With r²SCAN, we obtain for an As-for-Si substitution next to a S-for-O substitution in α-quartz silica (#154) (charge +1, atom: O with 1 Si at 1.68 Å and 1 As at 1.69 Å, 1.7 Å from the defect) a ground-state Bader charge of O of -1.32 e and a defect-induced change in the Bader charge on oxygen of 0.30 e.
With ωB97M-V without VV10//ωB97X-D3(BJ), we obtain for gaseous GeClBr2 (name: dibromochlorogermyl radical) a permanent electric dipole moment of 1.08 D.